Computed values

## CsNO₃ (caesium nitrate) (Pmmn)
r²SCAN results
formation energy: -1.07 eV atom⁻¹
experiment: CsNO3 (P31): formation enthalpy = -118.11 kcal/mol (298 K)

## Nb₄RuIr₃ (Pmmm)
r²SCAN results
formation energy: -0.48 eV atom⁻¹

## Cu₂ZnGa (Pmmn)
r²SCAN results
formation energy: -0.10 eV atom⁻¹

## ordered MgCuSb₀.₅As₀.₅ (Pm)
r²SCAN results
formation energy: -0.35 eV atom⁻¹

## Hf3VIr12 (P4/mmm)
r²SCAN results
formation energy: -0.77 eV atom⁻¹

## YbSiO₂(OH)₂ (P2₁/c)
r2SCAN+rVV10 results
formation energy: -2.37 eV atom⁻¹

## Tm₂(CO₃)₃ (I2₁3)
r²SCAN results
formation energy: -2.45 eV atom⁻¹

## Dy₄O₄Se₃ (Amm2)
r²SCAN results
formation energy: -3.15 eV atom⁻¹